Computed values

According to r²SCAN+rVV10, the band of the in-plane vibration of H bonded to three Mo (the lower in wavenumber of 2 such; one mode per cell) at the reacting site after the step N2H4 → NHNH2* + H* (N2H4 dissociates at a bond to H) on (2×1)-O on Mo(110), 0.5 ML, threefold hollow adsorption (1.1 nm² cell) (remark: not checked against measurements; the product may have lower forms) has a per-cell infrared absorption intensity for light polarized normal to the surface of 0.8 km/mol.
At the r²SCAN on HSE06 geometries level, the Ca_Ga–In_Ga pair in GaN (charge +1, spin 1, about Cs symmetry, nucleus: Ga with 4 N at 1.92 to 1.96 Å, 1.96 Å from the atom with the most spin, mean of 2 alike) (remark: the isotropic part lacks core polarization; in a test radical the isotropic part was over 25% off the all-electron value) shows a ⁶⁹Ga isotropic hyperfine coupling of -44.5 MHz and an axial hyperfine coupling constant b of ⁶⁹Ga (with A∥ = a + 2b) of 1.13 MHz.
At the DFT (PBEsol) level, the band of the C-C stretch of CH3 bonded to C (mixed with the N-C stretch of CH2 bonded to C and N; the lower in wavenumber of 2 such; 2 modes per cell) at the reacting site after the step N-H* + Hf(NEtMe)4 → N-Hf(NEtMe)3* + HNEtMe on α-cristobalite SiO2(101) with 4.9 NH2 per nm² (1.6 nm² cell) (remark: one of several forms of this termination; the product may have lower forms) shows a mean length of the bonds involved in the stretch of 1.526 Å.
At the PBE0-D3(BJ) on r²SCAN+rVV10 geometries level, one H2O molecule in vitreous TiSi2O6 (at one cell's bottleneck, in a ring of 5 Ti, 7 Si and 12 O atoms, centred 1.82 Å from the nearest atom of the undisturbed glass, closest contact H to O 2.02 Å) (remark: not checked against measurements; a learned potential made the glass; one of the path's saddles is unconfirmed, so the barrier may be too low; a lower path may be missing) shows an overall permeation barrier along the optimal minimum-energy path (MEP) through the glass, referenced to the isolated gas species of 0.00 eV and a migration barrier from the lowest-energy site to the highest saddle point on the most favorable path through the glass of 0.85 eV.